Calculated properties

Formula  Space group  System  Theory  Remark  Formation enthalpy [eV]
Ni2CuZn  Fm-3m  neutral Ni-on-Cu antisite, 32-atom cell, from the pure elements  DFT-PBEsol  -  0.17
α-MoCl3  C2/m  neutral Mo vacancy, 32-atom cell, Cl-rich  DFT-PBE  doubtful: it includes the strain energy of another functional's geometry  -2.29
Ni₂Al₅  P6₃/mmc, hexagonal  neutral Al vacancy (VAl) (next to 6 Al and 6 Ni), 28-atom supercell, Ni-rich conditions  SevenNet-l3i5 (machine-learned potential)  -  -0.25
ordered Sn₀.₃₇₅Si₀.₆₂₅  Amm2, orthorhombic  neutral Si vacancy (VSi) (site 1 of 4), 32-atom supercell, Si-rich conditions  DFT (LDA)  doubtful: it includes the strain energy of another functional's geometry  1.73
ordered Sc₀.₅In₀.₅N  Pmm2, orthorhombic  neutral N vacancy (VN) (site 2 of 6), 24 atoms per supercell, pure elements as reference  MACE-MPA-0 (machine-learned potential)  -  2.60
niobium diselenide (NbSe₂)  -  neutral Nb vacancy (VNb) in a sheet, biaxial ε_∥ = +2.4%, cell size 36 atoms, Nb-rich chemical potentials  DFT-PBEsol  -  5.16
Ag2O3  Fdd2  neutral Ag vacancy, 30-atom cell, Ag-rich  DFT-PBE  -  3.65
InGa2N3  P63mc  neutral In vacancy, 36-atom cell, from the pure elements  revPBE+D3  doubtful: it includes the strain energy of another functional's geometry  5.26
InAl₂N₃  P3m1, trigonal  neutral Al vacancy (VAl) (site 4 of 4), 48 atoms per supercell, pure elements as reference  PET-OMat-S (machine-learned potential)  -  7.76
titanium nitride (TiN)  -  neutral O interstitial defect (Oᵢ), 32-atom supercell, Ti-rich conditions  DFT-r2SCAN  doubtful: it includes the strain energy of another functional's geometry  2.81
ordered Ge₀.₂₅Si₀.₇₅  P3m1, trigonal  neutral Si vacancy (VSi) (next to 1 Ge and 3 Si), 72-atom supercell, Si-rich conditions  DFT-r2SCAN  doubtful  3.44
WMoSTe₃  P3m1, trigonal  neutral Cu interstitial defect (Cuᵢ), 24 atoms per supercell, pure elements as reference  rVV10  -  1.31